Calculated properties

Calculations on Sn2Ge2SSe7 in No. 8 with PBE+D3(BJ) yield a unit-cell edge length a of 24.59 Å, a b of 3.701 Å, a c-axis length of 6.414 Å, a calculated density of 5.683 g/cm^3, a mean nearest-neighbour distance of 2.584 Å and a conventional unit-cell parameter β of 104.5 °.